DFT results

Mn2PF in R-3m | DFT-PBEsol (remark: doubtful: it includes the strain energy of another functional's geometry) | formation enthalpy: -0.6 eV atom⁻¹